Calculated properties

* WSeTe (P6̄m2, No. 187): vdW-DF computed band gap 0.26 eV
* Mo₃Cr₃Ga₂ (R32, No. 155): r²SCAN computed band gap 0.00 eV